Simulation summary

Bi$_3$SbTe$_6$ (Cm, no. 8) by DFT (LDA) (remark: doubtful: it includes the strain energy of another functional's geometry) → E$_{mix}$ (ref. Bi$_2$Te$_3$ and Sb$_2$Te$_3$, both R3m) 1.458 meV atom⁻¹
BiSbTe$_3$ (Cm, no. 8) by HSE06+D3(BJ) (remark: doubtful: it includes the strain energy of another functional's geometry) → E$_{mix}$ (ref. Bi$_2$Te$_3$ and Sb$_2$Te$_3$, both R3m) -0.023 meV atom⁻¹